When a neutral P vacancy in zinc-blende InP (space group F-43m) (32-atom cell, P-rich) is calculated with r2SCAN+D4 (remark: doubtful: it includes the strain energy of another functional's geometry), the formation energy is 3.26 eV.
We ran PBE+D3(BJ) on a neutral Se vacancy (site 2 of 3) in In3GaSe3S (space group P3m1) (32-atom cell, from the pure elements) (remark: doubtful) and found that its formation energy is 2.04 eV.
When a neutral vacancy on the titanium sublattice (VTi) (next to 4 Ge and 6 Si) in orthorhombic TiGeSi (space group #22) (36 atoms per supercell, pure elements as reference) is calculated with PBEsol, the formation energy is 3.66 eV.
When a neutral vacancy on the yttrium sublattice (VY) (site 2 of 2) in cubic Y2O3 (40-atom supercell, O-rich conditions) is calculated with MACE-MPA-0 (machine-learned potential), the formation energy is 2.65 eV.
When a neutral hydrogen interstitial defect (H_i) in trigonal ZrNb3C2N2 (space group #156) (32 atoms per supercell, pure elements as reference) is calculated with PBEsol, the formation energy is 0.79 eV.
We ran PET-OMat-S (machine-learned potential) on a neutral vacancy on the hafnium sublattice (VHf) in tetragonal HfTiO4 (space group #119) (30 atoms per supercell, pure elements as reference) and found that its formation energy is 16.51 eV.
We ran SevenNet-0+D3(BJ) (machine-learned potential) on a neutral Al vacancy (site 1 of 2) in GaAl2Sb3 (space group P3m1) (24-atom cell, from the pure elements) and found that its formation energy is 1.14 eV.
When a neutral Se vacancy (site 3 of 4) in TaW3Se4Te4 (space group P3m1) (36-atom cell, from the pure elements) is calculated with r2SCAN+rVV10, the formation energy is 3.46 eV.
We ran PBEsol on a neutral vacancy on the vanadium sublattice (v_V) (site 2 of 3) in trigonal TaVN2 (space group #143) (36 atoms per supercell, pure elements as reference) and found that its formation energy is 5.32 eV.
We ran PBEsol on a neutral Y-on-Al antisite (14-fold site) in YCu4Al8 (space group Immm) (26-atom cell, from the pure elements) and found that its formation energy is 0.87 eV.
When a neutral tin-on-silicon antisite defect (SnSi) (site 3 of 3) in monoclinic SnGe2Si3N8 (space group #6) (28 atoms per supercell, pure elements as reference) is calculated with MACE-MPA-0 (machine-learned potential), the formation energy is 2.88 eV.
When a neutral Sb vacancy (next to 3 S and 3 Se) in Sb4S3Se3 (space group Pm) (40-atom cell, from the pure elements) is calculated with r2SCAN+D3(BJ), the formation energy is 2.68 eV.
We ran rVV10 on a neutral germanium-on-sulfur antisite defect (GeS) in monoclinic Ge4SSe3 (space group #6) (32 atoms per supercell, pure elements as reference) and found that its formation energy is 2.37 eV.
We ran PET-OMat-S (machine-learned potential) on a neutral boron-on-aluminum antisite defect (BAl) in rhombohedral AlBAsSb (space group #160) (28 atoms per supercell, pure elements as reference) and found that its formation energy is 1.30 eV.
When the neutral aluminum self-interstitial (Al_i) in rhombohedral AlCl3 (space group #167) (32-atom supercell, Cl-rich conditions) is calculated with PBEsol (remark: doubtful: it includes the strain energy of another functional's geometry), the formation energy is 8.74 eV.
We ran PET-OMat-S (machine-learned potential) on a neutral phosphorus-on-sulfur antisite defect (PS) in rhombohedral ZnGaPS (space group #160) (28 atoms per supercell, pure elements as reference) and found that its formation energy is 1.47 eV.